{"compound": "Sc9Sb3N8", "space_group": "P-3m1", "method": "DFT-r2SCAN", "⟨γ⟩_Wulff [J m-2]": 0.48, "area fraction of the dominant facet family in the Wulff shape [%]": 83, "elongation of the Wulff shape": 1}
{"compound": "BaPaN2", "space_group": "Fd-3m", "method": "r²SCAN+rVV10", "cell volume per atom [Å³/atom]": 18}
{"compound": "Ra2Ga2Se5", "space_group": "Pbca", "system": "(100) surface, another cut", "method": "r²SCAN+rVV10", "γ_surf [J m-2]": 0.5}
{"compound": "Ge2As2Te5", "space_group": "P-3m1", "method": "r²SCAN+D4", "B0 [GPa]": 37}
{"compound": "CaHf2SiO7", "space_group": "Cmcm", "system": "substitutional chlorine impurity at the oxygen site (ClO)", "method": "the study of a defect (r²SCAN, against HSE06's band edges, with one trapped carrier's self-interaction removed)", "E_form (mid-gap Fermi level, growth conditions favoring the defect) [eV]": 2.20}
{"compound": "LaB2C", "space_group": "Pbam", "method": "DFT-r2SCAN", "cell volume per atom [Å³/atom]": 12}
{"compound": "Pd2Nb5W2N6", "space_group": "R3m", "method": "r²SCAN+rVV10", "formation energy from the elements [eV atom⁻¹]": -1.0}
{"compound": "BaCaCdGa2GeO8", "space_group": "Pc", "method": "DFT-HSE06", "calculated smallest direct band-gap energy Eg,dir [eV]": 4.23}
{"compound": "face-centered cubic zinc", "system": "(100) surface", "method": "DFT-r2SCAN", "work function [eV]": 4.2, "measured": "Zn (P63/mmc): work function 4.31 eV (293 K, photoelectric threshold)"}
{"compound": "Ba4AgMo5O20", "space_group": "I41/a", "method": "r²SCAN+U", "cell volume per atom [Å³/atom]": 16}
{"compound": "CdBeTe2", "space_group": "I-42d", "method": "DD-r²SCANH with spin-orbit coupling", "calculated band gap Eg [eV]": 2.7}
{"compound": "SbB3O6", "space_group": "R3", "method": "DFT-HSE06", "formation energy from the elements [eV atom⁻¹]": -2.2}